Computed values

Within GFN1-xTB (tight binding), GeSi5C2 [Amm2] (at 3 GPa) is found to have a lowest optical-branch frequency at the BZ center (negative for an imaginary mode) of 56.47 cm-1.